Simulation summary

We ran vdW-DF3-opt1 on NbMo₂Te₆ in P-6m2 and found that its near-Fermi-level density of states (DOS, window half-width ≈ 0.2 eV) is 0.398 states/eV per atom.
We ran r²SCAN on 1T-VS₂ in P-3m1 (at p = 3 GPa) and found that its near-Fermi-level density of states (DOS, window half-width ≈ 0.2 eV) is 0.693 states/eV per atom and its mean Fermi speed is 3.319 10⁵ m/s.
When Fe6CoAl in P4/mmm is calculated with SevenNet-l3i5 (machine-learned potential), the formation energy from the elements is -0.2 eV atom⁻¹.
We ran r²SCAN on Pd₄FeNi₄ in I4/mmm and found that its magnetic moment per atom is 0.8 μB per atom.
We ran LDA on CSe₂ in P4₂/mnm (at p = 3 GPa) (remark: doubtful) and found that its hole effective mass (harmonic mean over directions) is 0.487 mₑ.
When YTiGe in P4/nmm is calculated with LDA, the near-Fermi-level density of states (DOS, window half-width ≈ 0.2 eV) is 1.080 states/eV per atom.
As measured, unstrained CdS (wurtzite, P63mc) has a hole mass of 0.8 m_e. When hexagonal CdS (+1% axial strain along [1-100] at fixed cross-section) is calculated with PBEsol, the hole effective mass (harmonic mean over directions) is 0.335 mₑ, the ΔE vs. the undeformed cell is 0.416 meV/atom and the longitudinal stress in uniaxial tension (+) or compression (−) is 0.856 GPa.
We ran BLYP on Ca₂MnSe₃ in Cmcm (FM) and found that its maximum atom-resolved spin moment is 4.205 μ_B.
When Ir2Rh4Al3Ga3 in Pmmm (+0.8% uniaxial strain along [100]) is calculated with r²SCAN, the atomic volume is 13 Å³ per atom.
We ran r2SCAN+rVV10 on PbAl₂SnO₆ in Amm2 and found that its formation energy from the elements is -2.4 eV atom⁻¹.
When Ca₂LaPt₂PdCd₃ in Amm2 is calculated with LDA, the near-Fermi-level density of states (DOS, window half-width ≈ 0.2 eV) is 0.489 states/eV per atom.
When TaMo₁₅ in Pm-3m (biaxial ε∥ = +1.5%, (001) plane) is calculated with HSE06, the atomic volume is 16 Å³ per atom.
When Hf₂FeIn in P4/mmm is calculated with PBEsol, the a-axis lattice constant is 3.013 Å, the unit-cell parameter c is 7.932 Å, the ρ is 12.17 g/cm³ and the average nearest-neighbor distance is 2.748 Å.
When Mg₂YSbO₆ in R3 is calculated with HSE06, the computed bandgap is 5.4 eV.
We ran HSE06 on Ca₂CdPBi in Cmc2₁ (under uniaxial strain of -0.75% in the [100] direction) and found that its maximum distance from Cd to its first-shell neighbors is 2.857 Å and its average transverse strain is 0.203 %.
We ran vdW-DF3-opt1 on ordered W₀.₇₅Mo₀.₂₅O₃ in I4mm (remark: doubtful) and found that its hole effective mass (harmonic mean over directions) is 1.646 mₑ.
We ran MGGAC on HfZrVTe6 in R3 and found that its near-Fermi-level density of states (DOS, window half-width ≈ 0.2 eV) is 0.493 states/eV per atom, its spin polarization P close to the Fermi level is 60.76 % and its maximum atom-resolved spin moment is 2.030 μ_B.
We ran HSE06 on Tl2PbBr4 in C2/m (-2.4% uniaxial strain along [100]) and found that its atomic volume is 38 Å³ per atom.
When Ti₅In₁₁ in P4mm is calculated with MACE-MPA-0 (machine-learned potential), the formation energy from the elements is -0.1 eV atom⁻¹.
When HgMg3S3Te in R3m is calculated with PBEsol+D3, the atomic volume is 25 Å³ per atom.
When YBO₂Se in Cmc2₁ (under uniaxial strain of +1.2% in the [010] direction) is calculated with MACE-MPA-0+D3(BJ) (machine-learned potential), the ΔE vs. the undeformed cell is 0.351 meV/atom and the longitudinal stress in uniaxial tension (+) or compression (−) is 0.481 GPa.
When ordered Ga₀.₅Al₀.₅N in P-3m1 is calculated with rev-vdW-DF2, the formation energy from the elements is -0.9 eV atom⁻¹.
When CaMg in Pm-3m is calculated with HSE06, the near-Fermi-level density of states (DOS, window half-width ≈ 0.2 eV) is 0.740 states/eV per atom, the mean Fermi speed is 6.877 10⁵ m/s, the arithmetic mean of the Voigt and Reuss shear moduli is 15.54 GPa, the E_Hill is 38.70 GPa, the elastic constant C11 is 34.24 GPa and the elastic constant C12 is 20.87 GPa.
We ran PET-OMat-S (machine-learned potential) on Co₃RuAl₂ in Cm and found that its lowest ω_opt(Γ) (< 0 if imaginary) is 102.3 cm⁻¹.